Calculated properties

| crystal | symmetry | method | remark | ΔH_mix relative to Fe2Al (P-3m1) and Mo2Al (P-3m1) [meV per atom] |
|---|---|---|---|---|
| trigonal AlFeMo | No. 164 | LAK | not the ground state; doubtful: it includes the strain energy of another functional's geometry | 168.6 |